Simulation summary

formula, symmetry, functional, magnetic moment per atom [μ_B/atom]
Na2OsCl6, R-3, HSE12s, 0.22
MnFe2PdCo2, P4mm, HSE06 hybrid DFT, 2.39